Simulation summary

| compound | theory | d$_{TS}$(C-H), breaking bond [angstrom] | hydrogen-oxygen distance in the activated complex (bond being formed) [angstrom] | imaginary frequency of the transition state (magnitude, rigid slab) [cm⁻¹] | q$_{Bader}$(ads) at the TS [e] | zero-point energy correction to the forward activation energy [eV] |
|---|---|---|---|---|---|---|
| the reaction cyclo[C(CHCH)CH(O)CHCHCHCH]* + O* → cyclo[C(CHC)CH(O)CHCHCHCH]* + OH* on Ru(10-15) | rev-vdW-DF2 | 1.25 | 1.40 | 1060 | -1.93 | -0.05 |